Task: estimate the HSE06 result for rhombohedral BaLa2Ir in R-3m, no. 166 (+0.5% (0001) biaxial strain).
Answer: volume per atom 42.2 Å³ per atom

Q: What does OFR2 give for tetragonal BaCaCo2Si2 in P4mm, no. 99?
A: The heat of formation is -0.50 eV per atom.